Formula  System  Theory  Remark  Result
sapphire (Al2O3)  C on the O site next to Si on the Al site, charge -1, C1 symmetry, local vibrational mode: the highest of 2, mainly a stretch of Si-C  r2SCAN  its lab check passed, but had no case like this  harmonic vibrational frequency 1132 cm^-1; wavenumber ν̃ in the harmonic approximation (Si-30 replacing Si-28 on the defect's Si site) 1128 cm^-1; ω_harm (¹²C → ¹³C at the defect's C) 1096 cm^-1
polar orthorhombic (Pca21) ZrO2 with Ca on 3.12% of the cation sites and compensating vacancies on 1.56% of the O sites  (001) film at 0% biaxial strain, one quasi-random Zr31CaO63 cell, uniform polarization reversal with the polar and spacer layers swapping roles  HSE06 on r2SCAN+rVV10 geometries  -  calculated band gap E_g (at the transition state) 5.3 eV
amorphous InZnO_x (In/Zn = 1/5)  O atom (bonded to 2 In and 2 Zn; 2.97 Å from the defect) at an O vacancy (charge 0; the missing O was bonded to 1 In and 3 Zn; nearest metals Zn at 1.7 Å, Zn at 1.8 Å, Zn at 2.1 Å, In at 2.2 Å and Zn at 2.9 Å)  r2SCAN  not checked against measurements; a learned potential made the glass; it may ionize in a larger cell; with the core hole its sign may differ  O 1s XPS binding energy shift (initial-state approximation) referenced to the mean of all O sites in the defect-free film 0.13 eV; initial-state oxygen 1s core-electron binding energy minus that of the same atom without the defect 0.03 eV
NiCl2 (10-14) surface  top Ni atom (originally bonded to 5 Cl) carrying 1 Br (the surface has 1 Cl fewer), in-plane supercell area: 1.44 nm2  r2SCAN+rVV10  -  Ni Bader charge 1.08 e; outward atomic displacement of Ni 0.02 Å; shortest Ni–surface bond length 2.30 Å; no. of Ni-surface bonds left 4